Simulation summary

r2SCAN+rVV10 gives the band of the O-H stretch of hydrogen-bonded OH bonded to Si (the higher in wavenumber of 2 such; one mode per cell) at the reacting site after the step Ru(chd)(CO)3 → Ru(chd)(CO)2* + CO (chd = 1,3-cyclohexadiene) on α-cristobalite SiO2(101) with 4.9 single silanols per nm² (1.6 nm² cell) (remark: the product may have lower forms) a ⟨d⟩ of the stretching bonds of 0.965 angstrom, a Cartesian interatomic force constant along the bond of 48.0 eV/Å² and a H···O hydrogen-bond length of 2.11 angstrom.
rev-vdW-DF2 gives the band of the antisymmetric C-H stretch of CH2 bonded to C and three Ru (one mode per cell) at the reacting site after the step ZnEt* → Zn* + Et* (earlier: ZnEt2 dissociates at its bond to Et) on adsorbate-free Ru(0001) (1.0 nm² supercell) (remark: the product may have lower forms) a ⟨d⟩ of the stretching bonds of 1.163 angstrom.